First-principles data

| Formula | Space group | Theory | Second-order elastic constant C46 [GPa] |
|---|---|---|---|
| La3Zn4Si2 | C2/m | r2SCAN meta-GGA | -1.5 |